{"formula": "the reaction Ru(dmbd)(CO)2* → Ru(dmbd)(CO)* + CO* on Ru(0001)", "case": "dmbd: 2,3-dimethylbutadiene", "xc": "r2SCAN+rVV10//rev-vdW-DF2", "remark": "this method puts whole depositions too far uphill", "energy of reaction with all species adsorbed separately [eV]": -0.13}
{"formula": "the reaction Mo((CH3)3CN)2(N(CH3)2)2* + O* → Mo(CH3C(CH2)(CH3)N)((CH3)3CN)(N(CH3)2)2* + OH* on Mo(111)", "xc": "RPBE//rev-vdW-DF2", "remark": "this method puts whole depositions too far uphill", "energy of reaction with all species adsorbed separately [eV]": 0.14}